Simulation summary

LiIrAl2 in Fm-3m | PET-OMat-S (machine-learned potential) | bulk modulus 135 GPa
Na4PtO4 in I4/m | PBE | bulk modulus 44 GPa
SiGe in P3m1 | GFN1-xTB (tight binding) | bulk modulus 76 GPa
PbSi5N8 in I-4 | PET-MAD-S 1.6 (machine-learned potential) | bulk modulus 241 GPa
B20 OsSi | CHGNet 0.3.0 (machine-learned potential) | bulk modulus 190 GPa
GaAl2As3 in P3m1, on the lattice of GaAl2P3 | PET-MAD-S 1.6 (machine-learned potential) | bulk modulus 111 GPa
Mg3CdO4 in Pm-3m | r2SCAN | bulk modulus 161 GPa
Sc3Ga2N5 in C2/m | PET-OMAD-S+D3(BJ) (machine-learned potential) | bulk modulus 219 GPa
Cd8SSe4Te3 in P3m1 | Stillinger-Weber (force field) | bulk modulus 49 GPa
TiNiSi in P-62m | SevenNet-0 (machine-learned potential) | bulk modulus 179 GPa
Zr2N2S in P6_3/mmc | PBE | bulk modulus 161 GPa
K in Fm-3m | r2SCAN | bulk modulus 4 GPa; vs experiment: K (Im-3m): bulk modulus = 3.2 GPa (300 K)
Cu2MnN2 in P-3m1 | SevenNet-l3i5 (machine-learned potential) (remark: doubtful: it relaxed to a cell whose proportions differ from the given one's by over 8%) | bulk modulus 216 GPa
Mg6S3SeTe2 in Pmm2 | MACE-MPA-0 (machine-learned potential) | bulk modulus 47 GPa
Si | GFN1-xTB (tight binding) | bulk modulus 84 GPa; vs experiment: bulk modulus = 98 GPa (isothermal)
Fe2PtNi in Pmmm | PET-OMat-S (machine-learned potential) | bulk modulus 177 GPa
PtIr2NiSi4 in Pm | PET-OMat-S (machine-learned potential) | bulk modulus 192 GPa
TaNiAl in Cmmm | MACE-MPA-0 (machine-learned potential) (remark: doubtful: it relaxed to a cell whose proportions differ from the given one's by over 8%) | bulk modulus 165 GPa
Li2CrTe2 in P-4m2 | PET-OMat-S (machine-learned potential) | bulk modulus 22 GPa
B2 ScAg in Pm-3m | CHGNet 0.3.0 (machine-learned potential) | bulk modulus 63 GPa
Zn2SnGeN4 in Pc | PBE | bulk modulus 146 GPa
Cu4SiCS6 in C2 | PET-OMat-S+D3(BJ) (machine-learned potential) | bulk modulus 62 GPa
Mg3SSe2 in I-4m2 | PET-OMat-S (machine-learned potential) | bulk modulus 48 GPa
MnFe2Si in Fm-3m | PET-OMat-S (machine-learned potential) (remark: not the ground state) | bulk modulus 272 GPa